Calculated properties

With MACE-MPA-0 (machine-learned potential), we obtain for monoclinic CaBiSe2Br in C2/m an E_form of -1.2 eV per atom.
Calculations on SrCaPd8Sn4 in I422 with PBEsol yield an E_form of -0.7 eV per atom.
With HSE06+D3(BJ), we obtain for triclinic C3H10Cl2N2O4 in P-1 an E_form of -0.2 eV per atom.
Calculations on Ba2IrRhSb2F2 in P-4m2 with PET-MAD-S 1.6 (machine-learned potential) yield an E_form of -2.0 eV per atom.
Calculations on cubic MgZr3As in Pm-3m with MS1 yield an E_form of -0.1 eV per atom.
Calculations on FeCoPt4 in P21/m with HSE06 (remark: doubtful: it includes the strain energy of another functional's geometry) yield an E_form of -0.4 eV per atom.
With SOGGA11, we obtain for VCo4Ga3 in P4/mmm an E_form of -0.2 eV per atom.
Calculations on monoclinic Co8Rh3 in C2/m with PBEsol yield an E_form of 0.1 eV per atom.
With mBEEF, we obtain for rhombohedral HfTa3C3Si in R3m (remark: doubtful: it includes the strain energy of another functional's geometry) an E_form of -0.6 eV per atom.
Calculations on hexagonal HgF in P63mc with r²SCAN+D4 (remark: doubtful: it includes the strain energy of another functional's geometry) yield an E_form of -1.0 eV per atom. Measurements on Hg2F2 (I4/mmm) find a formation enthalpy of -485 kJ/mol, or -1.26 eV/atom (298 K).
Calculations on rhombohedral MgZn5S4Te2 in R3 with PET-OMat-S (machine-learned potential) yield an E_form of -0.8 eV per atom.
With MACE-MPA-0 (machine-learned potential), we obtain for hexagonal FeAl6Ge2 in P-62m an E_form of -0.1 eV per atom.
With r2SCAN, we obtain for monoclinic La4AgS7 in C2/m an E_form of -2.1 eV per atom.
Calculations on Ge3Si8C in P3m1 with HSE06 (remark: doubtful: it includes the strain energy of another functional's geometry) yield an E_form of 0.2 eV per atom.
With PET-MAD-S 1.6 (machine-learned potential), we obtain for ZrVMo2N4 in P3m1 an E_form of -0.9 eV per atom.
With MACE-MPA-0 (machine-learned potential), we obtain for SrSnS3 in Pm-3m an E_form of -0.8 eV per atom.